{"formula": "In2GeTe", "sg": "I-42d", "case": "300 K", "xc": "r2SCAN+rVV10", "cubic anharmonicity of the forces at classical thermal amplitudes as a percentage of the harmonic term": 20, "four-phonon share of heat-carrying phonon scattering in per cent": 23, "percentage of κ_lat carried by phonon coherences": 2}
{"formula": "3R-Lu2CCl2", "case": "600 K", "xc": "r2SCAN+rVV10", "cubic anharmonicity of the forces at classical thermal amplitudes as a percentage of the harmonic term": 23, "four-phonon share of heat-carrying phonon scattering in per cent": 9, "percentage of κ_lat carried by phonon coherences": 2}
{"formula": "MnSnSb2O8", "sg": "Cmmm", "case": "600 K", "xc": "r2SCAN+U", "cubic anharmonicity of the forces at classical thermal amplitudes as a percentage of the harmonic term": 20, "four-phonon share of heat-carrying phonon scattering in per cent": 8, "percentage of κ_lat carried by phonon coherences": 4}
{"formula": "MgSiAsP", "sg": "I212121", "case": "300 K", "xc": "r²SCAN", "cubic anharmonicity of the forces at classical thermal amplitudes as a percentage of the harmonic term": 17, "four-phonon share of heat-carrying phonon scattering in per cent": 7, "percentage of κ_lat carried by phonon coherences": 1}